Q: What does PET-MAD-S 1.6+D3(BJ) (machine-learned potential) give for V_Ga (q = 0) in In3GaSe4 (P3m1) (32-atom simulation cell, with respect to the elemental phases)?
A: The formation enthalpy is 2.33 eV.

Task: estimate the DFT (PBEsol) result for V_N (q = 0) in B1 hafnium nitride (Hf-rich case, periodic cell with 32 atoms).
Answer: formation enthalpy -0.39 eV

Task: estimate the DFT (PBE) result for a neutral Nb-on-Mo antisite in NbMo (Cmmm) (under -1.5% of biaxial strain in the (100) plane, 32-atom cell, Nb-rich) (remark: doubtful: it includes the strain energy of another functional's geometry).
Answer: formation enthalpy 0.19 eV

Q: What does DFT (PBE) give for V_N (q = 0) (next to 1 Al and 5 Sc) in Sc3AlN4 (C2/m) (32-atom simulation cell, with respect to the elemental phases) (remark: doubtful: it includes the strain energy of another functional's geometry)?
A: The formation enthalpy is 3.85 eV.

Task: estimate the DFT (PBEsol) result for Li_i (q = 0) in Ba2ZrTiO6 (Cm) (30-atom simulation cell, with respect to the elemental phases).
Answer: formation enthalpy 0.95 eV

Q: What does PET-MAD-S 1.6 (machine-learned potential) give for a neutral P vacancy in InAl2N2P (P3m1) (24-atom cell, from the pure elements)?
A: The formation enthalpy is 2.30 eV.

Q: What does rev-vdW-DF2 give for V_Te (q = 0) (site 5 of 9) in a sheet of Bi5SbTe9 (30-atom simulation cell, with respect to the elemental phases) (remark: doubtful: it includes the strain energy of another functional's geometry)?
A: The formation enthalpy is 1.38 eV.

Task: estimate the MS2 result for V_Ga (q = 0) (4-fold site) in K2Ga3 (I4/mmm) (K-rich case, periodic cell with 30 atoms) (remark: doubtful: it includes the strain energy of another functional's geometry).
Answer: formation enthalpy 1.11 eV

Q: What does r2SCAN meta-GGA give for Ti_V (q = 0) (6-fold site) in TiV3O8 (Cm) (36-atom simulation cell, with respect to the elemental phases) (remark: doubtful: it includes the strain energy of another functional's geometry)?
A: The formation enthalpy is -2.15 eV.

Task: estimate the DFT (PBEsol) result for Nb_i (q = 0) in Nb (niobium) (I4/mmm) (+1.5% biaxial (001) strain, 32-atom supercell, elemental reference states).
Answer: formation enthalpy 4.79 eV

Task: estimate the DFT (PBEsol) result for V_Y (q = 0) in YHfFe4 (F-43m) (24-atom simulation cell, with respect to the elemental phases).
Answer: formation enthalpy 2.99 eV

Task: estimate the PBE+D3(BJ) result for V_N (q = 0) in willemite-II silicon nitride (I-43d) (Si-rich case, periodic cell with 28 atoms) (remark: doubtful: it includes the strain energy of another functional's geometry).
Answer: formation enthalpy 3.45 eV

Task: estimate the DFT (PBE) result for Cu_i (q = 0) in lautite (CuAsS) (24-atom simulation cell, with respect to the elemental phases).
Answer: formation enthalpy 1.62 eV

Q: What does DFT (PBE) give for V_Al (q = 0) in Ga3AlAs4 (P3m1) (32-atom simulation cell, with respect to the elemental phases) (remark: doubtful)?
A: The formation enthalpy is 3.47 eV.

Task: estimate the DFT (PBE) result for Cd_Te (q = 0) in Cd2SeTe (R3m) (28-atom simulation cell, with respect to the elemental phases) (remark: doubtful: it includes the strain energy of another functional's geometry).
Answer: formation enthalpy 2.63 eV

Q: What does DFT-LDA give for V_N (q = 0) (site 1 of 3) in Lu3In2N5 (C2/m) (30-atom simulation cell, with respect to the elemental phases) (remark: doubtful)?
A: The formation enthalpy is 3.51 eV.

Task: estimate the DFT (PBE) result for V_Ga (q = 0) (site 1 of 2) in Ga2AlSb3 (P3m1) (24-atom simulation cell, with respect to the elemental phases).
Answer: formation enthalpy 1.97 eV

Q: What does DFT (PBE) give for a neutral Fe-on-Mg antisite in SrMg2FeH8 (P-3m1) (36-atom cell, from the pure elements)?
A: The formation enthalpy is 2.45 eV.

Task: estimate the DFT (PBE) result for V_O (q = 0) (next to 2 Ta) in Ba2FeTaO6 (barium iron tantalate) (P4/mmm) (30-atom simulation cell, with respect to the elemental phases) (remark: not the ground state).
Answer: formation enthalpy 3.90 eV

Q: What does DFT (PBEsol) give for V_Ti (q = 0) in a sheet of TiS2 (titanium disulfide) (Ti-rich case, periodic cell with 48 atoms)?
A: The formation enthalpy is 7.60 eV.

Task: estimate the DFT (PBE) result for a neutral Se-on-Pt antisite (site 3 of 3) in a sheet of PtSeTe (36-atom cell, from the pure elements).
Answer: formation enthalpy 1.57 eV

Task: estimate the r2SCAN+D3(BJ) result for Ga_i (q = 0) in GaAl4As4Sb (R3m) (40-atom simulation cell, with respect to the elemental phases).
Answer: formation enthalpy 2.62 eV

Task: estimate the DFT (PBE) result for V_Ru (q = 0) in WRu (P-6m2) (Ru-rich case, periodic cell with 36 atoms) (remark: doubtful: it includes the strain energy of another functional's geometry).
Answer: formation enthalpy 2.81 eV

Q: What does PET-OMAD-S (machine-learned potential) give for As_i (q = 0) in In3NAs2 (P3m1) (24-atom simulation cell, with respect to the elemental phases)?
A: The formation enthalpy is 0.89 eV.

Task: estimate the rVV10 result for a neutral Se-on-Mo antisite (next to 3 S and 3 Te) in Mo2S2SeTe (P3m1) (24-atom cell, from the pure elements).
Answer: formation enthalpy 4.13 eV

Q: What does DFT (PBEsol) give for V_Al (q = 0) in Ga3AlN3P (P3m1) (32-atom simulation cell, with respect to the elemental phases)?
A: The formation enthalpy is 1.12 eV.

Task: estimate the SevenNet-l3i5 (machine-learned potential) result for a neutral P vacancy (site 3 of 5) in In4AlP5 (Cm) (30-atom cell, from the pure elements).
Answer: formation enthalpy 1.96 eV

Q: What does DFT (PBE) give for Vac_V (q = 0) in beta-manganese pyrovanadate (C2/m) (33-atom simulation cell, with respect to the elemental phases) (remark: not the ground state; doubtful)?
A: The formation enthalpy is 6.14 eV.

Task: estimate the SevenNet-l3i5 (machine-learned potential) result for Ta_Mo (q = 0) in TaMoS4 (P-6m2) (24-atom simulation cell, with respect to the elemental phases) (remark: doubtful: it includes the strain energy of another functional's geometry).
Answer: formation enthalpy -0.45 eV

Q: What does revPBE give for a neutral Si vacancy (next to 1 Co, 1 Ir, 2 Ni and 6 Si) in IrCoNiSi6 (Imm2) (36-atom cell, from the pure elements) (remark: doubtful: it includes the strain energy of another functional's geometry)?
A: The formation enthalpy is 1.64 eV.

Task: estimate the r2SCAN meta-GGA result for a neutral Sn vacancy in α-SnO (P4/nmm) (under +0.5% of biaxial strain in the (001) plane, 32-atom cell, O-rich) (remark: doubtful: it includes the strain energy of another functional's geometry).
Answer: formation enthalpy -0.93 eV

Task: estimate the PET-OMat-S (machine-learned potential) result for V_Cu (q = 0) in Be3Cu (C2/m) (Cu-rich case, periodic cell with 24 atoms).
Answer: formation enthalpy 1.36 eV